Task: estimate the PBEsol result for Rb2ZnF6 in No. 225.
Answer: lowest ω_opt(Γ) (< 0 if imaginary) 80.41 1/cm